Calculated properties

HSE03 gives the Ba2IrO4(100) surface in I4/mmm (10.0 Å film) a D(E) averaged from about 0.2 eV below to about 0.2 eV above E_F of 0.368 states/eV per atom. HSE06 hybrid DFT gives the (100) surface of Ni8SnAs2 in P-1 (4.1 Å film) a D(E) averaged from about 0.2 eV below to about 0.2 eV above E_F of 0.406 states/eV per atom. HSE06 hybrid DFT predicts that InIr2O6 in P-31m (remark: doubtful: the cell's symmetry or starting geometry may have kept it from a lower structure) has a D(E) averaged from about 0.2 eV below to about 0.2 eV above E_F of 0.213 states/eV per atom, a degree of spin polarisation around E_F of -100 % and a maximum local spin moment of 0.766 μB. GGA-PBEsol gives the Co3Ni3Ru(11-20) surface in R3m (5.0 Å film) a D(E) averaged from about 0.2 eV below to about 0.2 eV above E_F of 1.530 states/eV per atom, a degree of spin polarisation around E_F of -54.23 % and a maximum local spin moment of 1.906 μB. BEEF-vdW predicts that the ScSnY(100) surface in P4/nmm (10.9 Å film) has a D(E) averaged from about 0.2 eV below to about 0.2 eV above E_F of 1.282 states/eV per atom. GGA-PBEsol predicts that the Al2Ni2Sc(100) surface in P4/nmm (7.6 Å film) has a D(E) averaged from about 0.2 eV below to about 0.2 eV above E_F of 0.541 states/eV per atom. HSE06 hybrid DFT gives the (100) surface of Pt4Pd3 in Immm (6.9 Å film) a D(E) averaged from about 0.2 eV below to about 0.2 eV above E_F of 0.927 states/eV per atom. r2SCAN meta-GGA gives the In3Se2(10-11) surface in R-3m (3.5 Å film) a D(E) averaged from about 0.2 eV below to about 0.2 eV above E_F of 0.445 states/eV per atom. BLYP gives the (11-20) surface of KRhF6 in R-3m (11.3 Å film) a D(E) averaged from about 0.2 eV below to about 0.2 eV above E_F of 0.842 states/eV per atom, a degree of spin polarisation around E_F of -99.99 % and a maximum local spin moment of 1.136 μB. r2SCAN meta-GGA gives the As2AuIn(010) surface in C2/m (7.4 Å film) a D(E) averaged from about 0.2 eV below to about 0.2 eV above E_F of 0.397 states/eV per atom. vdW-DF2 predicts that the MgRu2Sc3(110) surface in P4/mmm (9.1 Å film) (remark: doubtful) has a D(E) averaged from about 0.2 eV below to about 0.2 eV above E_F of 0.851 states/eV per atom. LDA (VWN) gives MoV6 in R-3 a D(E) averaged from about 0.2 eV below to about 0.2 eV above E_F of 1.478 states/eV per atom.